DFT-PBEsol predicts that a neutral Se antisite on the Hg site (next to 2 Se) in Cs2Hg3Se4 (space group C2/m) (relative to the pure elements, supercell of 36 atoms) has a defect formation energy of 1.1 eV.
DFT (r2SCAN) gives a (11-20)-oriented surface of Al2B2P3Sb (space group R3m) (5.5 Å thin film) an avg. NN distance rNN of 2.111 Å, a vertical distance between the film's topmost and bottommost nuclei of 4.348 Å and a minimum nearest-neighbour distance of 1.886 Å.
MGGAC gives Ga incorporated on the Ge sublattice in CuInGeO4 (space group Cc) (1 out of 4) a calculated energy gap between occupied and unoccupied states of 0.000 eV.
hybrid DFT (HSE06) gives Ge incorporated on the P sublattice (site 1 of 2) in NaYP2O7 (space group P21) (1 out of 8) an a of 7.182 Å, a lattice constant b of 5.346 Å, a unit-cell parameter c of 8.799 Å, an average bond length at the dopant site (4 nearest neighbors) of 1.743 Å and a ΔV_atom/V_atom of 1.253 %.
MACE-MPA-0 (machine-learned potential) predicts that Na3Li3ZnNi2O6 (space group P31m) has a volume per atom of 11 A^3/atom.
DFT (LDA) gives Mg2SiGeP2As2 (space group C2) (remark: doubtful) an effective mass of electrons of 0.70 m_0.
MGGAC predicts that a neutral Mn antisite on the Pd site in MnPdAl2 (space group P4/mmm) (32-atom host supercell) has a DOS within ~0.4 eV of EF of 0.368 states/eV per atom, a spin polarization around the Fermi energy of -9.01 %, a total magnetic moment per cell of 28.99 Bohr magnetons and a highest spin magnetic moment among all atomic sites of 3.813 Bohr magnetons.
GAM gives Sb incorporated on the Sn sublattice in Pb8Sn2S5Se5 (space group P-1) (1 out of 4) (remark: doubtful: it includes the strain energy of another functional's geometry) a substitution energy E_sub of 0.9 eV.
rev-vdW-DF2 gives a (111)-oriented surface of L12 Mn3Sb (6.5 Å thin film) (remark: doubtful: it includes the strain energy of another functional's geometry) a γ_surf of 1.2 J m⁻².
OFR2 gives TaMnRuGa (space group F-43m) a DOS within ~0.2 eV of EF of 0.789 states/eV per atom, an average vF of 2.058 10⁵ m/s, a spin polarization around the Fermi energy of -87.65 % and a highest spin magnetic moment among all atomic sites of 1.004 Bohr magnetons.
HSE06+D3 gives a two-dimensional (2D) nanosheet of Li2TeI6 (space group R-3) (number of layers: 2) (remark: doubtful) an effective mass of electrons of 1.51 m_0.
Measurements on undoped ZnS (zinc blende, F-43m) find a band gap of 3.7 eV. r2SCAN+rVV10 gives Si incorporated on the Zn sublattice in zinc blende ZnS (1 out of 16) a calculated widest gap in the density of states around EF of 1.466 eV and a calculated energy gap between occupied and unoccupied states of 1.268 eV.
HISS predicts that a (100)-oriented surface of LaAuAgGe2 (space group I-4m2) (4.4 Å thin film) has a DOS within ~0.2 eV of EF of 0.329 states/eV per atom.
MEAM (force field) predicts that the (100) surface of MnFe7 (space group Cmmm) (5.6 Å film) has a γ_surf of 2.4 J m⁻².
PBEsol+DMFT gives S substituting for O (site 3 of 4) in Gd2Mo3O12 (space group P-421m) (1 in 24) a largest long-lived d-shell local moment in the paramagnetic state of 0.047 Bohr magnetons and a maximum equal-time d-shell moment of 1.620 Bohr magnetons.
DFT-PBEsol predicts that a (100)-oriented surface of CaRuBN (space group P4/nmm) (5.4 Å thin film) has a vacuum work function of 3.9 eV.